First-principles data

Q: What does vdW-DF-C09 give for the (100) surface of IrNiSi2 (Pmn21) (3.5 Å film)?
A: The N(E) within ~0.2 eV of EF is 0.711 states/eV per atom.

Task: estimate the WC result for hcp yttrium(10-11) surface (film 5.4 angstroms in thickness).
Answer: N(E) within ~0.2 eV of EF 2.322 states/eV per atom

Q: What does DFT-LDA give for TiSSe (P3m1)?
A: The N(E) within ~0.2 eV of EF is 0.266 states/eV per atom and the ⟨vF⟩ is 3.707 10⁵ m/s.

Task: estimate the GGA-PBE result for the (100) surface of LaNiBN (P4/nmm) (5.6 Å film).
Answer: N(E) within ~0.2 eV of EF 0.530 states/eV per atom